Calculated properties

[DFT-r2SCAN] InGaZnO4 in the amorphous state, In atom (neighbours O at 2.11, 2.12, 2.13 and 2.27 Å; nearest metal Zn at 3.04 Å; 2.05 Å from the defect) with the most spin in its sphere at an O vacancy (charge +1; the missing O was bonded to 1 In and 3 Zn; nearest metals Zn at 2.0 Å, In at 2.1 Å, Zn at 2.2 Å, Zn at 2.5 Å and Zn at 3.4 Å) (remark: not checked against measurements; a learned potential made the glass; it may ionize in a larger cell; this method's Ga and In couplings were 30 to 70% too small in two measured radicals; the isotropic part lacks core polarization; this form is never the stable one in HSE06): ¹¹⁵In hyperfine tensor average (A_xx + A_yy + A_zz)/3 = 2789 MHz, principal hyperfine parameter A_ii of ¹¹⁵In (smallest in magnitude) = 2733 MHz, second-strongest principal hyperfine coupling to the indium-115 nucleus = 2737 MHz, ¹¹⁵In hyperfine coupling tensor principal component (largest in magnitude) = 2898 MHz